At the r²SCAN level, one added water molecule (whole or as two hydroxyls) in amorphous In-Ga oxide (In:Ga = 2:1) (charge 0, as two hydroxyls, with O bonded to Ga at 1.91 Å, In at 2.25 Å, and O bonded to In at 2.09 Å, In at 2.13 Å) (remark: a learned potential made the glass) shows a harmonic wavenumber of the highest localised defect vibration (host immobilised) of 3596 1/cm and a mean atoms-in-molecules (AIM) charge of that oxygen of -1.29 e.

According to PW6B95-D3(BJ)//ωB97X-D3(BJ), the complex between the products MoOF3 and SiF(NH2)3 of the gas-phase reaction of MoOF4 with Si(NH2)3 (doublet; second reactant: a molecular model of a K centre, which is a threefold Si with an unpaired electron; surface modeled: silicon nitride) (remark: not checked against measurements) has an enthalpy relative to the separated reactants at 298 K of -423.4 kJ/mol.

At the r²SCAN level, V_Si in hexagonal dipalladium silicide [P-62m, hexagonal] (1-fold Wyckoff position with -62m site symmetry) (remark: the crystal distorts easily, so it may depend on the cell) shows a defect relaxation volume (108-site supercell) of -8.0 Å3.

At the scalar-relativistic r²SCAN level, an isolated pair of neutral O and Ag atoms (lowest electronic state found, spin-unrestricted) shows a Nα − Nβ at R = 1.8 Å of 1.

According to PBE0-D3(BJ), the gas-phase reaction AsH2(SMe) → AsH + MeSH (remark: not checked against measurements; the saddle lies below the separated products; the products need a change of spin) has a one-step enthalpic barrier at 298 K of 175.1 kJ/mol and a Δ‡S (one step, 298 K, 1 bar) of 10 J/(mol K).

At the r²SCAN level, Pd_Mo in alpha-moly disilicide [I4/mmm, tetragonal] (remark: not checked against measurements) shows a lowest eigenvalue of the elastic dipole tensor (positive for lattice expansion) of 0.4 eV, an intermediate principal elastic dipole component (sign convention: positive = expansive) of 4.2 eV and a maximum eigenvalue of the elastic dipole tensor Pij (positive = expansive) of 4.2 eV.

According to optB88-vdW//r²SCAN+rVV10, HfCl4 adsorbed on a full inhibitor layer of butylphosphonic acid (bound by BuPO3H2 → PC4H10O3* + ½ H2; 5.7 per nm²) on Ru(0001) (clean surface) (1.57 nm² supercell) (remark: not checked against measurements; the reference layer relaxed to a lower form) has a molecular adsorption energy, E(surface + molecule) − E(surface) − E(molecule) of -0.57 eV.

At the HSE06 on r²SCAN+rVV10 geometries level, 12.5 cat.% Ce-doped ZrO2 in the antipolar o-phase (Pbca) with the dopant atoms progressively filling adjoining cation layers perpendicular to the b direction of the ferroelectric cell (relaxed lattice, Zr28Ce4O64 simulation cell) (remark: not checked against measurements) shows a highest occupied level relative to that of the polar Pca2_1 phase, aligned at the anions of -0.11 eV and a conduction band minimum relative to that of the polar Pca21 phase (aligned at the anions) of 0.02 eV.

According to GGA-PBEsol, rock-salt ScP [Fm-3m] (r2SCAN structure) has a ballistic conductance per unit area across the (001) plane of 0.191 ×10¹⁵ S/m², a ballistic conductance per unit area across the (110) plane of 0.196 ×10¹⁵ S/m² and a ballistic conductance per unit area across the (111) plane of 0.200 ×10¹⁵ S/m².

At the GGA-PBEsol level, the band of the twist of BH2 bonded to two Si (mixed with the wag of H bonded to B and Si; one mode per cell) at the reacting site after the step B2H6(g) → BH3* + BH3(g) (at the two atoms of one dimer (bare Si and bare Si)) on Si(001)-(2×1) slab with the remaining surface sites passivated by hydrogen (cell area 2.4 nm²) (remark: not checked against measurements; the product may have lower forms) shows an IR band intensity per simulation cell (electric field along the surface normal) of 0.0 km/mol.

At the r²SCAN-D4//ωB97X-D3(BJ) level, the process e⁻ + HfH3(SH) → HfH3⁻ + SH (DEA, gas phase) (remark: not checked against measurements; a ground state's spin is unsure) shows a thermochemical onset at 0 K of 3.68 eV.

At the r²SCAN molecular dynamics level, one impact of a neutral 15 eV Ar atom on single layer of MoS2 (normal incidence, impact parameters 1.44 and 1.89 Å to two top-layer S atoms, slab at 0 K, depth measured from the topmost host atom, positive inward) (remark: one trajectory, not a mean) shows a ΔPE at 70.3 fs of 9.46 eV, a ΔPE at 88.2 fs of 7.84 eV, a ΔPE at 101.4 fs of 5.95 eV, a ΔPE at 113.9 fs of 5.56 eV, a ΔPE at 126.2 fs of 5.59 eV and a ΔPE at 170 fs of 4.39 eV.

According to optB86b-vdW, a 5-layer stack of WS2 in AbA BcB AbA BcB CaC stacking (sites lettered from the bottom, anions in capitals) (remark: not checked against measurements) has a valence band edge Ev relative to the vacuum above the top surface of -5.401 eV and a CBM vs. vacuum (top surface) of -4.289 eV.

At the PBEsol (partly with r²SCAN force constants) + T-matrix and Boltzmann transport level, Ag on Ga's site in zinc-blende GaAs [F-43m] (charge -2, no free-carrier scattering, 1e20 defects/cm³) (remark: the same calculation in r2SCAN missed its lab check on dopants that give free carriers) shows an average phonon-defect relaxation rate 1/τ at 0.5 THz, mass mismatch only of 0.0043 ns⁻¹, an average phonon-defect relaxation rate 1/τ at 1 THz, mass mismatch only of 0.10 ns⁻¹, an average phonon-defect relaxation rate 1/τ at 1.5 THz, mass mismatch only of 1.4 ns⁻¹, an average phonon-defect relaxation rate 1/τ at 2 THz, mass mismatch only of 10 ns⁻¹, an average phonon-defect relaxation rate 1/τ at 3 THz, mass mismatch only of 7.0 ns⁻¹ and an average phonon-defect relaxation rate 1/τ at 4 THz, mass mismatch only of 2.0 ns⁻¹.

According to r²SCAN, hydrogen interstitial migration in tetragonal niobium trialuminide [I4/mmm, tetragonal] (at the energy maximum along the (001) in-plane migration path, 2 Al and 1 Nb around H) has a closest H-Al contact of 1.74 Å, a closest H-Nb contact of 1.84 Å, a d(H–nearest ideal Al site) of 1.51 Å and a hydrogen hopping distance of 1.32 Å.

According to DD-PBE0 on HSE06 geometries, N_i in monoclinic zirconium(IV) oxide (charge +2, spin 1/2, about C1 symmetry, nucleus: O with 1 N at 1.36 Å and 3 Zr at 2.26 to 2.44 Å, 1.36 Å from the atom with the most spin) has a ¹⁷O Fermi contact term of -13.3 MHz, a ¹⁷O dipolar hyperfine coupling T (A∥ = a_iso + 2T) of -22.7 MHz, a CQ(¹⁷O) of -11.8 MHz and a Voronoi spin population of the atom of 0.119 electrons.

According to transition-state theory with Eckart tunneling on CCSD(T)//ωB97X-D3(BJ), the protonolysis reaction MoO2F2(g) + N2H4(g) → MoO2(NH2NH)F(g) + HF(g) (remark: the same calculation in ωB97M-V missed its lab check on rates; its basis overbinds saddles with such heavy atoms, so the barrier is probably too low) has a log10 of the high-pressure-limit rate constant (cm³ molecule⁻¹ s⁻¹) at 100 °C of -15.2, a log10 of the high-pressure-limit rate constant (cm³ molecule⁻¹ s⁻¹) at 200 °C of -15.0, a log10 of the high-pressure-limit rate constant (cm³ molecule⁻¹ s⁻¹) at 300 °C of -14.9 and a log10 of the high-pressure-limit rate constant (cm³ molecule⁻¹ s⁻¹) at 400 °C of -14.8.

At the r²SCAN level, cubic platinum dialuminide [Fm-3m, cubic] (CaF2-type, under uniaxial tensile stress along [110]) (remark: past the first instability in r2SCAN) shows a minimum eigenvalue of the acoustic tensor at 20% tensile strain of -5.2 GPa.

At the r²SCAN+rVV10 level, isopropoxodimethylaluminium adsorbed on a full inhibitor layer of acetic acid (bound by AcOH + OH* → C2H3O2* + H2O; 3.4 per nm²), less one molecule per cell, on amorphous SiO2 surface bearing 4.1 OH groups per nm² (1.45 nm² supercell) (remark: one patch of a glass that a learned potential made; the slab has a lower form) shows a d_min(Al_molecule–O_inhibitor) of 1.93 Å, an elevation of the precursor's Al above the highest non-hydrogen atom of the undisturbed layer of 0.4 Å and a Q_Bader(adsorbate) of 0.03 e.

According to ωB97M-V//ωB97X-D3(BJ), gaseous InCl2(OSiH3) (name: dichloro(siloxo)indium) has an O 2p weight in the hole orbital created by vertical ionization of 55 %, a H 1s weight in the hole orbital created by vertical ionization of 33 %, a Si 3p weight in the hole orbital created by vertical ionization of 7 % and a root-mean-square radius of the orbital emptied on vertical ionisation of 1.7 Å.

According to ωB97M-V//ωB97X-D3(BJ), the gas-phase dissociation ScFCl2 → ScCl2 + F (remark: not checked against measurements; unsure, as CCSD(T) disagrees) has a BDE(0 K) of 6.68 eV.

According to HISS, the C-on-Si substitutional center near the interface of SiO2 with the polar basal planes of 4H-SiC (0.8 Å into the 4H-SiC from interface 1, the Si face, (0001), of 4H-SiC against SiO2, at a site bonded to 3 C + 1 O) (remark: one site in one model; a metastable level in HSE06; the same calculation in HSE06 missed its lab check) has a thermodynamic transition level ε(0/-1) relative to the 4H-SiC valence band maximum of 3.42 eV.

At the r²SCAN+rVV10 level, wurtzite Al0.75Sc0.25N with La on 8.33% of the cation sites ((0001) film at 0% biaxial strain, one quasi-random Al32Sc12La4N48 cell, lowest unconstrained path found for polarization reversal in 48 formula units) shows a V‡ per cation site of 24.45 Å3, a c/a ratio at the transition state of 1.583 and a calculated band gap (at the transition state) of 3.03 eV.

At the HSE06 ΔSCF on r²SCAN geometries level, a Zn atom (neighbours O at 1.94, 2.05, 2.07, 2.09 and 2.13 Å; nearest metal Ga at 2.83 Å) in amorphous multicomponent oxide with In, Ga and Zn cations in a mole ratio of 1:2:1 (pristine, quenched model 2) (remark: not checked against measurements; a learned potential made the glass) shows a Zn 2p core-level shift (CLS) from the mean Zn binding energy in the pristine film of -0.14 eV.

At the harmonic transition-state theory on rev-vdW-DF2 level, the reaction Ti(CH3C(CH2)CH3)F3* → TiF3* + CH3C(CH2)CH3* on Al-terminated γ-TiAl(110) (remark: this method missed its lab check on barriers) shows a log10(k1/s⁻¹), forward step, T = 200 °C of 4.4, a log10(k1/s⁻¹), forward step, T = 300 °C of 5.8, a log10(k1/s⁻¹), forward step, T = 400 °C of 6.7 and a log10(k_rev/s⁻¹) at 300 °C, per site at unit coverages of 6.7.

According to r²SCAN on rescaled RPBE geometries, O bound to a monovacancy in hexagonal cobalt metal [P6_3/mmc, hexagonal] (FM) (remark: not checked against measurements; this functional tends to overestimate metals' moments) has a log10 of the vacancy concentration per host atom required to trap 50% of the O at 100 °C of -15.9, a log10 of the vacancy concentration per host atom required to trap 50% of the O at 400 °C of -9.3 and a log10 of the vacancy concentration per host atom required to trap 50% of the O at 800 °C of -6.2.

According to r²SCAN, O-deficient site (V_O) with added N close to the a-HfO2/a-InGa3Zn2O8 interface (in the amorphous HfO2, 5.8 Å away from interface 1) (remark: one site in one model; a lower structure may be missing; includes a wider rearrangement of the stack; not checked against measurements) has a binding energy of N relative to a free N atom (positive if bound), charge state +2 before and after binding of 1.98 eV, a N binding energy with EF at the valence band edge of a-InGa3Zn2O8 (free-atom reference, positive = bound) of 4.80 eV, a binding energy Eb referenced to an isolated N atom, positive for a bound state, for the Fermi level at the middle of the amorphous InGa3Zn2O8 band gap of 3.09 eV and a dissociation energy for release of a free N atom, EF = E_CBM of a-InGa3Zn2O8 of 1.98 eV.

At the r²SCAN+rVV10 level, the reaction Ta-O + HF → Ta-F + H-O of one molecule with one Ta-O bond in Ta2O5 in non-crystalline form (at a typical 2.07 Å bond making Ta–O–Ta angles of 106° and 106°, target Ta bonded to 6 O, leaving O to 3 Ta) (remark: not checked against measurements; a learned potential made the glass; the search is unsure in glasses with a metal) shows an E(pre-reaction complex) − E(empty glass) − E(free molecule) of -0.29 eV.

According to optB86b-vdW, a stack of α-In2Se3-type In2S3 (fourfold side up), α-In2Se3-type In2S3 (fourfold side up) and α-In2Se3-type In2S3 (fourfold side down) (bottom to top) in AcBbA BaCcB CaAbC stacking (site order: bottom to top, uppercase = anion) (remark: not checked against measurements; rough, as the gap is nearly or fully closed) has an interlayer binding energy per unit area per interface of 19.30 meV/Å², a dipole potential step (upper vacuum relative to lower vacuum) of 1025.8 mV and a P_2D (out of plane, positive upward) of 9.083 pC/m.

According to HSE06 + Boltzmann transport with a constant relaxation time, orthorhombic Al3Ni [Pnma, orthorhombic] (crystal structure from r2SCAN, cell edges c, a, b in order of increasing length) (remark: the same calculation in r2SCAN missed its lab check on Hall coefficients for a constant mean free path; a component's sign depends on the scattering that is assumed) has a low-field ordinary Hall constant at 295 K for a field applied along the a direction (positive if hole-like) of 3.97 ×10⁻¹⁰ m³/C, an ordinary Hall coefficient R0 at 295 K in a weak field parallel to b (negative for electron-like carriers) of -2.72 ×10⁻¹⁰ m³/C, an ordinary Hall coefficient R0 in the low-field limit (T = 295 K, H ∥ c, negative for electrons) of 0.514 ×10⁻¹⁰ m³/C and a directionally averaged low-field Hall coefficient R0 at T = 295 K of 0.585 ×10⁻¹⁰ m³/C.

At the ωB97X-D3(BJ) level, gaseous BMe(AsH3) (name: (arsine)(methyl)boron) (remark: a ground state's spin is unsure) shows a B-C internuclear distance of 1.548 Å, a B-As internuclear distance of 2.710 Å and an angle subtended at B by As and C of 109 degrees.

At the HSE06 (relaxed in HSE06) level, a single N-for-O substitution in an amorphous oxide with cation composition In:Ga:Zn = 1:1:2 (O site coordinated by two In (2.04, 2.17 Å) and two Zn (2.07, 2.10 Å) in the pristine host) (remark: a learned potential made the glass; not checked against measurements, and a related check on crystals missed; one site in one model) shows an effective two-electron correlation energy (U_eff) of -0.41 eV.